Computed values

Crystal  Space group  Case  Method  Remark  Vacuum work function [eV]  observed
ruthenium aluminide (RuAl)  Pm-3m, No. 221  (501)-oriented surface, unreconstructed, vicinal to Al-ended (100), lowest-energy edge termination in PBEsol at midway chemical potentials, whose least coordinated atom is Al with 6 neighbours, with 0.5 more Al atoms per period than the crystal and its terraces would have  LDA on rescaled PBEsol geometries  not checked against measurements  3.7  -
Rh2Si  Pnma  (001) surface, outer planes as cut: Rh/Rh/Si/Rh at depths of 0.0/0.8/1.5/1.7 Å, axes: 5.5 × 3.9 × 7.4 Å  RPBE//rev-vdW-DF2  not checked against measurements  4.5  -
ruthenium metal (Ru)  P63/mmc, No. 194  (40-43)-oriented surface, unreconstructed, terrace ending in a close pair of planes, vicinal to (10-11), lowest-energy edge termination in PBEsol, whose least coordinated atom is Ru with 8 neighbours  r2SCAN+rVV10 on rescaled PBEsol geometries  not checked against measurements  5.0  Ru (hcp, P63/mmc): work function = 4.71 eV (298 K)
bare (111)-oriented rhodium surface  -  -  PBEsol on r2SCAN+rVV10 geometries  -  5.3  -
copper (Cu)  Fm-3m, No. 225  (243)-oriented surface, unreconstructed, vicinal to (111)  LDA on rescaled PBEsol geometries  not checked against measurements  4.9  Cu (Fm-3m): work function = 4.59 eV
dinickel silicide (Ni2Si)  Pnma, No. 62  (100)-oriented surface, outer planes as cut: Si/Ni/Ni/Ni at depths of 0.0/0.2/0.9/1.3 Å, axes: 5.0 × 3.7 × 7.0 Å  optB88-vdW//rev-vdW-DF2  not checked against measurements  4.9  Ni2Si (Pnma): work function = 4.94 eV
metallic lead (Pb)  Fm-3m, No. 225  (9 -1 1) free surface, unreconstructed, vicinal to (100)  RPBE on rescaled PBEsol geometries  not checked against measurements  3.6  -
Pt-substituted Ta(110) with 25% Pt in the first atomic layer  -  -  RPBE  the added element's arrangement is assumed  4.3  -
Nb_ML/W(110) (pseudomorphic)  -  -  r2SCAN+rVV10  the added element's arrangement is assumed  4.7  -
zirconium disilicide (ZrSi2)  Cmcm, No. 63  (131)-oriented surface, outer planes as cut: Si/Zr/Si2/ZrSi at depths of 0.0/0.1/0.2/0.4 Å, axes: 3.7 × 14.8 × 3.7 Å  rev-vdW-DF2  not checked against measurements  4.5  ZrSi2 (Cmcm): work function = 3.95 eV
pentamolybdenum trisilicide (Mo5Si3)  I4/mcm, No. 140  (100)-oriented surface, outer planes as cut: Mo2/Si2/Mo2/Mo2 at depths of 0.0/0.9/1.4/1.9 Å, axes: 9.7 × 9.7 × 4.9 Å  RPBE//rev-vdW-DF2  not checked against measurements  3.8  -
NbAl3  I4/mmm  (103) surface, outer planes as cut: Al/Al/Al/Nb at depths of 0.0/0.6/1.2/1.7 Å, axes: 3.8 × 3.8 × 8.6 Å  RPBE//rev-vdW-DF2  not checked against measurements  3.7  -